Relaxed structures from a DFT study of N on O's site near the interface of amorphous HfO2 on amorphous InGa3Zn2O8

They can include metastable forms and reference structures, such as a clean host or a free molecule. Learned potentials proposed many of the starting structures, and made any amorphous part.

A periodic cell (Ga30Hf40In10NO159Zn20, charge +5), relaxed in r2SCAN:
260
Lattice="11 0 0 0 11 0 0 0 25.96" pbc="T T T"
O 6.385 8.344 0.002
Ga 0.904 4.905 0.218
O 0.621 1.407 0.487
Ga 1.864 9.372 0.576
O 4.57 5.732 0.745
O 4.416 10.944 0.655
O 0.683 7.98 0.769
O 3.501 8.46 0.92
Zn 4.859 1.853 0.984
O 10.306 5.844 0.962
In 9.706 2.426 1.062
O 7.714 9.948 1.371
O 1.883 5.584 1.686
O 7.273 5.864 1.72
Zn 7.307 0.832 1.808
Zn 7.18 7.953 1.807
In 9.798 9.861 1.903
O 1.01 10.358 1.928
O 3.225 1.96 2.112
Zn 5.786 4.572 2.056
Ga 4.592 9.767 2.115
Ga 1.433 1.329 2.199
O 6.273 2.616 2.151
Ga 0.522 6.823 2.309
O 9.183 7.807 2.337
Zn 2.736 3.843 2.369
In 3.503 6.808 2.441
O 9.343 0.895 2.524
O 8.953 3.686 2.527
O 0.858 3.155 2.581
Ga 8.991 5.548 2.55
O 5.349 8.087 2.795
O 5.822 0.053 3.07
O 4.216 4.764 3.303
O 1.698 7.882 3.26
O 3.359 10.15 3.433
Zn 7.61 2.896 3.619
O 10.665 5.78 3.591
Zn 4.08 0.992 3.673
Ga 1.493 9.721 3.709
O 1.181 0.758 4.06
Ga 0.397 4.151 4.085
O 10.332 9.669 4.073
O 8.238 6.039 4.275
In 9.138 7.922 4.511
In 10.097 0.847 4.551
Ga 5.57 7.828 4.646
Ga 6.785 10.618 4.559
O 3.705 6.929 4.654
O 7.18 8.851 4.715
O 8.059 0.912 5.061
O 10.332 2.992 5.078
O 1.893 4.674 5.139
Ga 3.73 5.058 5.093
O 6.755 3.529 5.157
O 3.701 1.908 5.253
Ga 7.35 5.181 5.594
O 1.715 9.486 5.591
O 5.954 6.364 5.677
Ga 2.822 8.071 5.795
In 1.949 1.121 6.029
O 5.912 0.167 6.099
Zn 5.182 2.745 6.067
O 4.611 8.664 6.286
O 9.813 7.844 6.49
O 10.79 0.327 6.604
Zn 0.038 9.318 6.588
O 4.304 4.413 6.744
Ga 7.496 1.04 6.87
Ga 10.481 3.26 6.891
Zn 1.612 5.16 7.033
Ga 4.713 10.3 7.138
O 2.076 7.188 7.209
O 1.193 2.633 7.263
O 10.71 5.024 7.346
O 8.062 5.256 7.33
Zn 5.778 7.253 7.334
O 3.047 10.991 7.5
O 6.316 2.263 7.618
Ga 9.533 6.432 7.617
O 9.116 2.261 7.695
O 8.247 10.703 7.987
Ga 9.93 0.517 8.3
O 7.235 7.674 8.488
In 7.63 3.611 8.628
Ga 4.331 4.508 8.638
O 4.623 6.578 8.743
O 0.273 9.824 8.651
O 5.597 10.3 8.783
O 2.494 5.015 8.86
Ga 2.857 7.056 8.851
Ga 2.077 10.397 8.946
Zn 1.908 2.667 9.018
Ga 7.335 9.394 9.085
Zn 5.444 1.389 9.235
O 3.918 2.747 9.317
O 10.027 7.059 9.375
O 5.992 4.533 9.669
O 3.155 9.053 9.701
O 1.908 0.891 9.986
Ga 10.5 8.789 10.013
O 7.187 1.882 10.079
O 0.542 3.6 10.097
O 9.85 0.962 10.162
In 6.252 6.632 10.188
O 1.788 6.949 10.327
O 8.653 4.344 10.388
O 8.781 9.449 10.41
Ga 1.433 5.119 10.645
Ga 4.719 9.856 10.606
Ga 9.374 6.007 10.786
O 6.263 8.821 10.826
O 4.864 0.628 11.034
Ga 8.192 0.652 11.055
In 9.93 2.892 11.092
In 3.588 2.229 11.392
O 0.738 9.288 11.382
Zn 1.099 0.171 11.543
Zn 6.675 3.215 11.492
O 7.924 6.826 11.49
Ga 2.318 8.242 11.56
O 2.632 4.173 11.732
O 4.808 6.46 11.732
O 10.878 5.753 11.836
Ga 7.945 8.679 12.112
O 3.828 9.192 12.245
O 8.123 2.142 12.467
Ga 4.03 5.031 12.491
O 7.751 10.597 12.499
O 10.706 1.314 12.587
O 5.107 3.469 12.617
O 2.434 1.094 12.716
O 2.151 6.919 12.905
Zn 5.296 7.779 12.974
O 9.714 8.254 13.036
O 10.867 3.321 13.216
N 0.207 2.164 13.408
Hf 0.054 6.778 13.6
O 6.985 8.193 13.696
Zn 10.196 9.742 14.018
Zn 4.248 9.976 13.952
Hf 7.517 0.915 14.107
O 3.997 5.34 14.361
Zn 7.803 6.704 14.491
Hf 2.024 1.228 14.623
O 9.547 5.817 14.577
O 1.129 8.38 14.616
O 7.021 4.825 14.829
Hf 2.836 7.007 14.813
O 5.956 1.996 14.938
O 4.513 8.172 14.869
O 5.953 10.538 15.013
Hf 5.28 3.886 15.057
O 1.179 5.775 15.138
O 8.847 10.748 15.051
O 0.475 10.812 15.085
O 8.817 2.284 15.17
O 3.19 10.811 15.32
O 3.369 2.517 15.497
Hf 8.889 4.232 15.667
O 0.774 2.11 15.99
Hf 10.041 1 16.195
Hf 4.817 0.82 16.323
Hf 6.081 8.831 16.304
O 7.626 7.448 16.409
Hf 1.001 9.3 16.498
O 2.343 7.58 16.756
O 10.582 7.802 16.808
O 10.644 4.26 16.874
O 5.291 4.117 17.034
Hf 0.657 6.066 17.082
Hf 2.071 2.961 17.278
O 8.054 4.524 17.36
O 5.203 7.365 17.493
O 4.837 9.992 17.472
O 10.33 10.335 17.485
O 6.173 1.329 17.676
O 7.392 9.707 17.818
O 3.613 1.808 17.924
Hf 6.618 5.836 17.869
Hf 8.911 8.381 17.908
O 2.217 10.051 17.873
O 9.536 1.836 17.953
O 2.092 4.852 17.991
Hf 3.512 8.218 18.451
O 1.122 1.887 18.633
Hf 5.387 2.929 18.881
Hf 10.216 3.64 18.933
O 10.727 5.753 18.926
O 8.036 6.865 18.921
O 1.567 7.656 19.142
Hf 6.545 0.076 19.329
Hf 10.156 0.412 19.318
Hf 2.785 0.457 19.399
O 5.977 4.885 19.455
O 10.011 8.428 19.601
O 3.733 6.51 19.66
O 7.007 2.187 19.896
O 4.759 0.98 19.998
O 8.8 4.426 20.019
Hf 1.751 5.743 20.002
O 3.54 9.536 20.037
O 0.866 10.734 20.143
O 8.442 10.807 20.122
O 0.749 3.945 20.34
O 4.197 3.449 20.439
O 10.002 2.056 20.509
Hf 9.412 6.387 20.493
Hf 0.777 8.772 20.703
O 6.24 9.787 20.957
O 2.433 1.58 21.145
Hf 4.698 5.356 21.205
Hf 7.715 3.34 21.432
O 0.339 6.759 21.36
O 8.198 7.67 21.474
Hf 0.657 2.326 21.622
O 2.636 5.611 21.785
Hf 4.438 9.075 21.895
Hf 8.129 9.628 21.905
O 6.593 4.918 21.974
O 5.324 7.198 22.012
O 10.295 9.552 21.985
Hf 4.272 2.052 22.067
O 2.327 8.45 22.076
O 9.04 5.409 22.326
O 6.282 2.191 22.534
O 4.288 10.991 22.537
O 4.248 4.01 22.914
O 8.766 2.772 23.049
Hf 7.232 6.648 22.976
O 0.561 3.506 23.197
Hf 1.692 6.797 23.157
O 0.474 0.967 23.282
O 7.212 8.704 23.529
O 8.707 10.764 23.552
Hf 10.702 10.201 23.842
O 3.218 1.751 24.042
Hf 9.681 4.402 23.971
O 0.365 8.249 23.976
O 4.284 8.931 24.036
O 3.165 6.366 24.429
Hf 7.153 2.169 24.455
O 0.356 5.82 24.52
O 5.854 5.952 24.491
O 8.618 6.436 24.619
Hf 3.969 10.879 24.581
O 6.107 0.308 24.665
Hf 1.323 2.2 24.748
Hf 4.193 4.48 24.83
O 1.936 10.375 25.003
O 8.101 3.873 25.182
Hf 7.523 9.974 25.214
O 5.471 3 25.411
Hf 10.237 7.388 25.438
Hf 4.697 7.475 25.392
O 10.739 3.52 25.575
O 2.389 3.835 25.579
O 9.644 9.412 25.563
Zn 7.279 5.483 25.826
O 8.228 1.202 25.921

A periodic cell (Ga30Hf40In10NO159Zn20, charge +3), relaxed in r2SCAN:
260
Lattice="11 0 0 0 11 0 0 0 25.96" pbc="T T T"
Ga 0.923 4.902 0.18
O 0.661 1.427 0.473
Ga 1.877 9.387 0.57
O 4.588 5.744 0.738
O 4.447 10.95 0.653
O 0.654 8.03 0.787
O 10.334 5.859 0.944
O 3.512 8.464 0.907
Zn 4.874 1.861 0.971
In 9.741 2.424 1.054
O 7.739 9.952 1.349
O 1.906 5.586 1.65
O 7.288 5.866 1.715
Zn 7.333 0.834 1.801
Zn 7.188 7.961 1.796
In 9.816 9.846 1.898
O 1.036 10.377 1.934
Zn 5.79 4.58 2.023
O 3.25 1.968 2.123
O 6.291 2.626 2.133
Ga 4.614 9.777 2.113
Ga 1.455 1.331 2.2
Ga 0.551 6.816 2.287
Zn 2.747 3.852 2.368
In 3.527 6.814 2.433
O 9.164 7.796 2.363
O 9.369 0.894 2.524
O 8.978 3.701 2.508
O 0.875 3.154 2.584
Ga 9.007 5.57 2.553
O 5.367 8.097 2.798
O 5.851 0.061 3.083
O 1.73 7.88 3.233
O 4.231 4.773 3.296
O 3.38 10.156 3.431
Zn 7.614 2.948 3.594
O 10.693 5.782 3.575
Zn 4.095 0.997 3.691
Ga 1.515 9.718 3.714
O 1.208 0.76 4.08
Ga 0.414 4.152 4.092
O 10.347 9.664 4.063
O 8.274 6.014 4.309
In 9.151 7.918 4.534
In 10.123 0.838 4.568
Ga 6.804 10.627 4.585
O 3.732 6.934 4.658
Ga 5.587 7.829 4.658
O 7.194 8.853 4.721
O 8.097 0.888 5.102
O 10.357 2.986 5.084
O 6.759 3.535 5.145
O 1.921 4.674 5.123
Ga 3.756 5.059 5.096
O 3.729 1.896 5.285
Ga 7.376 5.168 5.64
O 1.71 9.451 5.585
O 5.985 6.366 5.694
Ga 2.844 8.064 5.819
O 5.937 0.166 6.128
In 1.964 1.133 6.073
Zn 5.211 2.742 6.108
O 4.629 8.672 6.293
O 9.829 7.84 6.508
Zn 0.053 9.328 6.634
O 10.831 0.351 6.653
O 4.305 4.413 6.755
Ga 7.529 1.036 6.913
Ga 10.505 3.253 6.902
Zn 1.658 5.107 7.049
O 2.107 7.16 7.215
Ga 4.73 10.306 7.171
O 1.242 2.693 7.279
O 10.74 5.026 7.307
Zn 5.782 7.264 7.35
O 8.091 5.223 7.378
O 3.042 10.95 7.508
O 6.362 2.282 7.639
Ga 9.559 6.416 7.636
O 9.157 2.253 7.72
O 8.29 10.717 8.036
Ga 9.964 0.536 8.397
O 7.241 7.699 8.484
In 7.723 3.568 8.736
Ga 4.35 4.504 8.667
O 4.629 6.562 8.748
O 0.275 9.783 8.657
O 5.621 10.329 8.804
O 2.499 5.014 8.889
Ga 2.862 7.049 8.874
Ga 2.076 10.373 8.985
Zn 1.867 2.68 9.088
Ga 7.372 9.408 9.134
Zn 5.452 1.414 9.278
O 3.923 2.759 9.345
O 10.038 6.978 9.401
O 6.042 4.547 9.672
O 3.19 9.038 9.694
O 1.853 0.887 9.947
Ga 10.54 8.722 10.038
O 7.182 1.896 10.1
O 0.509 3.597 10.204
In 6.273 6.649 10.187
O 9.896 1.024 10.263
O 1.747 6.982 10.319
O 8.834 9.375 10.411
O 8.693 4.233 10.581
Ga 4.733 9.87 10.621
Ga 1.422 5.141 10.679
Ga 9.376 5.943 10.834
O 6.277 8.827 10.818
O 4.822 0.641 11.056
Ga 8.231 0.794 11.164
O 0.771 9.348 11.343
In 3.578 2.257 11.445
Zn 0.826 0.372 11.487
Zn 6.718 3.313 11.507
O 7.934 6.81 11.495
In 10.1 2.961 11.575
Ga 2.311 8.278 11.57
O 2.66 4.221 11.721
O 4.835 6.493 11.725
O 10.889 5.731 11.887
Ga 7.984 8.68 12.105
O 3.838 9.201 12.247
Ga 4.035 5.083 12.493
O 7.722 10.591 12.464
O 7.966 2.157 12.566
O 5.122 3.527 12.615
O 2.231 1.286 12.665
O 10.392 0.953 12.798
O 2.199 6.898 12.871
Zn 5.321 7.823 12.966
O 9.759 8.31 13.02
Hf 0.088 6.855 13.615
O 10.422 3.113 13.698
O 7.017 8.19 13.687
Zn 10.092 10.038 13.693
N 10.716 1.742 13.989
Zn 4.118 9.956 13.984
Hf 7.362 0.865 14.137
O 4.047 5.338 14.369
O 9.586 5.842 14.533
Zn 7.856 6.717 14.494
Hf 1.825 1.29 14.582
O 1.263 8.361 14.589
O 7.117 4.793 14.831
Hf 2.867 6.998 14.812
O 5.711 1.937 14.867
O 4.535 8.162 14.856
Hf 5.348 3.891 15.004
O 5.844 10.52 15.025
O 8.693 10.652 15.018
O 1.202 5.788 15.125
O 0.402 10.688 15.062
O 3.046 10.828 15.286
O 8.427 2.207 15.366
O 3.201 2.543 15.547
Hf 9.045 4.128 15.495
Hf 9.91 0.937 16.042
O 0.732 1.914 16.191
Hf 4.648 0.817 16.298
Hf 6.077 8.824 16.297
O 7.66 7.455 16.39
Hf 1.006 9.323 16.438
O 10.825 4.189 16.819
O 2.386 7.574 16.753
O 10.61 7.806 16.756
O 5.418 4.075 16.986
Hf 0.707 6.08 17.068
Hf 1.964 2.956 17.303
O 8.334 4.544 17.311
O 4.744 9.904 17.434
O 5.259 7.31 17.475
O 10.27 10.315 17.469
O 6.069 1.27 17.642
Hf 6.747 5.796 17.782
O 7.358 9.703 17.81
O 9.528 1.858 17.871
Hf 8.946 8.423 17.856
O 2.166 10.064 17.896
O 3.555 1.827 17.952
O 2.133 4.881 18.005
Hf 3.546 8.217 18.411
O 1.089 1.845 18.761
Hf 5.367 2.924 18.822
Hf 10.04 3.698 18.797
O 10.686 5.774 18.853
O 8.058 6.893 18.878
O 1.58 7.634 19.116
Hf 10.191 0.492 19.226
Hf 6.562 0.09 19.302
Hf 2.749 0.461 19.405
O 5.989 4.894 19.369
O 10.029 8.408 19.578
O 3.761 6.533 19.659
O 7.007 2.191 19.825
O 4.752 0.98 20.003
O 8.721 4.5 19.999
Hf 1.751 5.731 19.972
O 3.518 9.527 20.034
O 8.475 10.82 20.078
O 0.831 10.756 20.194
O 0.667 3.988 20.282
O 4.216 3.46 20.407
O 9.891 2.127 20.468
Hf 9.421 6.418 20.451
Hf 0.797 8.774 20.643
O 6.249 9.795 20.929
Hf 4.733 5.367 21.133
O 2.427 1.612 21.161
O 0.356 6.764 21.334
Hf 7.74 3.303 21.381
O 8.175 7.675 21.43
Hf 0.619 2.368 21.514
O 2.656 5.594 21.751
O 6.625 4.912 21.923
Hf 4.444 9.074 21.862
Hf 8.147 9.634 21.856
Hf 4.281 2.048 22.02
O 5.339 7.198 22.001
O 10.294 9.493 21.981
O 2.337 8.447 22.061
O 9.073 5.447 22.32
O 6.304 2.179 22.499
O 4.295 10.987 22.522
O 4.276 4.002 22.882
Hf 7.246 6.643 22.94
O 8.773 2.773 23.03
O 0.549 3.497 23.142
Hf 1.71 6.796 23.11
O 0.465 0.966 23.245
O 7.234 8.708 23.502
O 8.712 10.775 23.515
Hf 10.704 10.2 23.796
Hf 9.695 4.403 23.93
O 3.235 1.75 24.032
O 0.416 8.257 23.98
O 4.298 8.934 24.021
Hf 7.171 2.179 24.428
O 3.18 6.364 24.403
O 0.372 5.82 24.491
O 5.866 5.952 24.473
O 8.625 6.466 24.611
Hf 3.991 10.884 24.564
O 6.127 0.313 24.651
Hf 1.328 2.187 24.692
Hf 4.207 4.477 24.781
O 1.966 10.393 25.003
O 8.1 3.897 25.138
Hf 7.54 9.966 25.179
O 5.483 3.003 25.394
Hf 10.263 7.39 25.404
Hf 4.705 7.473 25.367
O 10.747 3.522 25.546
O 2.398 3.839 25.527
O 9.648 9.412 25.528
Zn 7.3 5.505 25.812
O 8.247 1.228 25.91
O 6.395 8.346 25.947

A periodic cell (Ga30Hf40In10NO159Zn20, charge +5), relaxed in HSE06:
260
Lattice="11 0 0 0 11 0 0 0 25.96" pbc="T T T"
O 6.388 8.344 0.001
Ga 0.902 4.917 0.203
O 0.618 1.418 0.506
Ga 1.858 9.371 0.589
O 4.563 5.743 0.743
O 0.685 7.976 0.749
O 4.433 10.946 0.654
O 10.3 5.858 0.948
O 3.499 8.467 0.918
Zn 4.853 1.861 0.986
In 9.707 2.42 1.065
O 7.726 9.948 1.362
O 1.877 5.586 1.669
O 7.277 5.863 1.718
Zn 7.308 0.828 1.804
Zn 7.178 7.952 1.808
In 9.789 9.863 1.921
O 0.99 10.354 1.933
O 3.218 1.958 2.112
Zn 5.777 4.582 2.059
Ga 4.59 9.772 2.114
Ga 1.429 1.329 2.215
O 6.271 2.62 2.151
Ga 0.517 6.821 2.291
O 9.185 7.816 2.349
Zn 2.726 3.845 2.36
In 3.49 6.813 2.435
O 9.34 0.897 2.534
O 8.96 3.69 2.512
Ga 8.995 5.551 2.549
O 0.869 3.148 2.608
O 5.333 8.091 2.795
O 5.823 0.049 3.074
O 1.702 7.882 3.222
O 4.195 4.778 3.299
O 3.347 10.161 3.415
Zn 7.612 2.912 3.607
O 10.672 5.772 3.57
Zn 4.076 0.995 3.67
Ga 1.494 9.712 3.703
O 1.174 0.749 4.072
Ga 0.391 4.151 4.092
O 10.312 9.671 4.077
O 8.258 6.038 4.28
In 9.118 7.93 4.512
In 10.093 0.841 4.558
Ga 5.559 7.835 4.641
Ga 6.782 10.621 4.564
O 3.696 6.932 4.654
O 7.168 8.855 4.699
O 8.062 0.897 5.077
O 10.336 2.983 5.082
O 6.757 3.547 5.143
O 1.883 4.676 5.149
Ga 3.709 5.066 5.087
O 3.711 1.892 5.266
Ga 7.352 5.193 5.593
O 1.696 9.449 5.57
O 5.967 6.383 5.669
Ga 2.825 8.068 5.807
In 1.949 1.139 6.022
O 5.912 0.162 6.104
Zn 5.19 2.763 6.065
O 4.606 8.672 6.275
O 9.807 7.834 6.478
O 10.775 0.327 6.607
Zn 0.024 9.322 6.576
O 4.305 4.428 6.732
Ga 7.488 1.031 6.876
Ga 10.482 3.251 6.891
Zn 1.602 5.177 7.042
Ga 4.703 10.306 7.133
O 2.086 7.192 7.222
O 1.187 2.618 7.264
O 10.706 5.015 7.343
O 8.068 5.254 7.326
Zn 5.771 7.259 7.329
O 3.022 10.966 7.469
O 6.326 2.267 7.617
Ga 9.539 6.427 7.609
O 9.117 2.267 7.706
O 8.232 10.708 8.002
Ga 9.914 0.517 8.299
O 7.219 7.685 8.489
In 7.628 3.615 8.627
Ga 4.335 4.517 8.629
O 0.259 9.825 8.649
O 4.621 6.587 8.742
O 5.583 10.31 8.776
O 2.502 5.021 8.859
Ga 2.862 7.054 8.861
Ga 2.062 10.392 8.928
Zn 1.917 2.667 9.014
Ga 7.323 9.395 9.097
Zn 5.446 1.399 9.241
O 3.924 2.763 9.329
O 10.029 7.058 9.369
O 6 4.556 9.637
O 3.144 9.061 9.695
O 1.903 0.884 9.962
Ga 10.491 8.794 10.009
O 7.175 1.9 10.097
O 0.561 3.603 10.102
O 9.823 0.97 10.158
In 6.25 6.642 10.176
O 1.814 6.94 10.344
O 8.663 4.334 10.388
O 8.778 9.441 10.41
Ga 4.71 9.86 10.593
Ga 1.447 5.117 10.652
Ga 9.374 6.004 10.775
O 6.256 8.832 10.81
O 4.843 0.629 11.028
Ga 8.181 0.678 11.073
In 9.948 2.887 11.061
In 3.605 2.242 11.397
O 0.741 9.295 11.369
Zn 1.134 0.175 11.537
Zn 6.702 3.228 11.519
O 7.923 6.83 11.46
Ga 2.314 8.252 11.559
O 2.649 4.181 11.736
O 4.822 6.447 11.727
O 10.874 5.752 11.828
Ga 7.955 8.679 12.105
O 3.831 9.191 12.235
O 8.132 2.137 12.48
Ga 4.047 5.029 12.494
O 7.745 10.6 12.495
O 10.72 1.32 12.575
O 5.11 3.466 12.616
O 2.436 1.127 12.713
O 2.128 6.96 12.926
Zn 5.292 7.778 12.96
O 9.717 8.247 13.029
O 10.866 3.307 13.196
N 0.196 2.162 13.39
Hf 0.034 6.764 13.596
O 6.985 8.183 13.67
Zn 4.28 9.976 13.941
Zn 10.249 9.715 14.037
Hf 7.542 0.902 14.118
O 3.991 5.348 14.36
Zn 7.787 6.707 14.499
Hf 2.041 1.241 14.621
O 9.534 5.815 14.592
O 1.063 8.375 14.65
O 6.997 4.823 14.795
Hf 2.821 7.006 14.821
O 5.979 2 14.948
O 4.499 8.175 14.863
O 5.995 10.537 15.025
O 8.909 10.76 15.034
Hf 5.264 3.88 15.064
O 1.173 5.764 15.128
O 0.528 10.824 15.127
O 8.829 2.277 15.188
O 3.251 10.858 15.282
O 3.388 2.533 15.499
Hf 8.84 4.23 15.665
O 0.804 2.15 15.983
Hf 10.08 1.014 16.199
Hf 4.849 0.823 16.327
Hf 6.066 8.835 16.316
O 7.6 7.447 16.422
Hf 0.976 9.277 16.536
O 2.316 7.562 16.762
O 10.556 7.779 16.841
O 10.57 4.268 16.887
O 5.254 4.124 17.04
Hf 0.615 6.033 17.061
Hf 2.123 2.953 17.276
O 7.967 4.527 17.327
O 5.179 7.374 17.497
O 4.844 10.009 17.462
O 10.329 10.328 17.487
O 6.199 1.335 17.693
O 7.381 9.694 17.834
O 3.645 1.79 17.921
Hf 6.585 5.841 17.883
Hf 8.89 8.367 17.927
O 2.237 10.031 17.864
O 9.572 1.822 17.968
O 2.055 4.839 17.975
Hf 3.493 8.211 18.458
O 1.162 1.88 18.62
Hf 5.403 2.92 18.892
O 10.751 5.737 18.948
O 8.032 6.845 18.929
Hf 10.272 3.611 18.954
O 1.57 7.669 19.168
Hf 6.553 0.08 19.341
Hf 10.165 0.391 19.326
Hf 2.799 0.444 19.396
O 5.977 4.872 19.468
O 3.72 6.481 19.645
O 10 8.415 19.611
O 7.011 2.184 19.922
O 4.768 0.98 20.002
O 8.828 4.392 20.002
Hf 1.747 5.745 19.998
O 3.577 9.531 20.029
O 0.885 10.705 20.12
O 8.448 10.799 20.124
O 4.202 3.439 20.444
O 0.782 3.928 20.358
O 10.055 2.03 20.511
Hf 9.41 6.365 20.49
Hf 0.76 8.76 20.722
O 6.254 9.791 20.971
O 2.444 1.556 21.147
Hf 4.684 5.348 21.208
Hf 7.71 3.366 21.442
O 0.333 6.751 21.368
O 8.217 7.659 21.489
Hf 0.682 2.315 21.641
O 2.633 5.62 21.783
Hf 4.448 9.079 21.896
Hf 8.134 9.619 21.909
O 6.572 4.926 21.98
O 5.32 7.199 22
O 10.297 9.577 21.984
Hf 4.279 2.046 22.071
O 2.33 8.45 22.067
O 9.012 5.368 22.306
O 6.281 2.21 22.546
O 4.297 10.991 22.547
O 4.232 4.006 22.913
O 8.76 2.771 23.047
Hf 7.22 6.649 22.971
O 0.56 3.495 23.214
Hf 1.7 6.805 23.155
O 0.48 0.967 23.302
O 7.211 8.701 23.526
O 8.709 10.75 23.558
Hf 10.701 10.203 23.849
O 3.213 1.744 24.047
Hf 9.681 4.395 23.967
O 0.364 8.254 23.962
O 4.283 8.931 24.036
O 3.17 6.37 24.428
Hf 7.148 2.176 24.459
O 0.358 5.823 24.509
O 5.851 5.959 24.494
O 8.629 6.429 24.594
Hf 3.97 10.876 24.586
O 6.115 0.312 24.669
Hf 1.325 2.204 24.765
Hf 4.192 4.49 24.823
O 1.943 10.377 25.023
O 8.099 3.878 25.167
Hf 7.526 9.971 25.211
O 5.465 3.011 25.411
Hf 10.239 7.39 25.424
Hf 4.696 7.479 25.398
O 10.736 3.526 25.584
O 2.389 3.841 25.575
O 9.646 9.405 25.559
Zn 7.294 5.493 25.819
O 8.231 1.219 25.927
